r²SCAN run on Si vacancy with added H near the interface of SiO2 on the polar faces of 4H-SiC, 3.2 Å into the 4H-SiC from interface 1, the Si face, (0001), of 4H-SiC against SiO2 (remark: one site in one model; not checked against measurements) finished: binding energy (positive if bound) relative to interstitial H 7.0 Å into the 4H-SiC (Fermi level at mid-gap of 4H-SiC) = 4.13 eV, binding energy (positive if bound) relative to interstitial H 7.0 Å into the 4H-SiC (Fermi level at the CBM of 4H-SiC) = 3.14 eV